1. Ag5InSn2 in #25, at 4 GPa: DFT-LDA mean density of states in a window of roughly ±0.2 eV centred on E_F 0.249 states/eV per atom
2. Ta2PSbS2 in Cm, +1.5% shear strain between [010] and [100]: AM05 mean density of states in a window of roughly ±0.2 eV centred on E_F 0.368 states/eV per atom, elastic strain energy 0.800 meV per atom, shear stress 0.929 GPa
3. CoNiGeSi in Pmc21, +1.5% uniaxial strain along [010]: DFT (PBEsol) mean density of states in a window of roughly ±0.2 eV centred on E_F 0.344 states/eV per atom, elastic strain energy 1.334 meV per atom, stress along the uniaxial loading direction (positive for tension) 2.330 GPa
4. MnO in #131, constrained to the CuO lattice: RPBE+U mean density of states in a window of roughly ±0.2 eV centred on E_F 0.425 states/eV per atom, mean Fermi velocity ⟨v_F⟩ 3.516 10⁵ m/s, degree of spin polarisation around E_F 24.91 %, largest local spin magnetic moment μ_spin 4.115 Bohr magnetons; vs lab value: unstrained MnO (Fm-3m): ordered moment 4.58 μB (for Mn)
5. MoB2 in #194: AM05 mean density of states in a window of roughly ±0.2 eV centred on E_F 0.205 states/eV per atom
6. YSi2 in #191: vdW-DF-cx mean density of states in a window of roughly ±0.2 eV centred on E_F 0.611 states/eV per atom, mean Fermi velocity ⟨v_F⟩ 6.698 10⁵ m/s
7. ZrTi3Si3Ge in #6, biaxial ε_∥ = -1.5%, (010) plane: DFT (PBE) mean density of states in a window of roughly ±0.2 eV centred on E_F 0.275 states/eV per atom, elastic strain energy 5.771 meV per atom, half-trace of the in-plane stress tensor (compression negative) -4.064 GPa
8. PdNi3Al4 in #123: rVV10 mean density of states in a window of roughly ±0.2 eV centred on E_F 0.400 states/eV per atom
9. Co3Ag3Ga2 in #47: RPBE mean density of states in a window of roughly ±0.2 eV centred on E_F 0.761 states/eV per atom, degree of spin polarisation around E_F -46.69 %, largest local spin magnetic moment μ_spin 1.652 Bohr magnetons
10. NiAl in C2/m, +2% biaxial strain in the (010) plane, other dimensions held: DFT-LDA mean density of states in a window of roughly ±0.2 eV centred on E_F 0.533 states/eV per atom, elastic strain energy 11.13 meV per atom, half-trace of the in-plane stress tensor (compression negative) 7.054 GPa
11. HfNbC2 in #123: DFT (PBEsol) mean density of states in a window of roughly ±0.2 eV centred on E_F 0.297 states/eV per atom, mean Fermi velocity ⟨v_F⟩ 7.097 10⁵ m/s, Hill shear modulus 207.3 GPa, modulus of elasticity (Hill average) 501.7 GPa, single-crystal elastic constant C11 549.2 GPa, single-crystal elastic constant C12 193.1 GPa
12. Ag4SnIn in #146, at 8 GPa: BLYP mean density of states in a window of roughly ±0.2 eV centred on E_F 0.303 states/eV per atom